DFT results

Sr₂ZnS₃ (Pnma, No. 62) (biaxial ε∥ = +2.4%, (001) plane) was studied in PBE, where its d_max from S to its first coordination shell equals 2.461 Å and its strain component in the direction normal to (001) equals -1.748 %.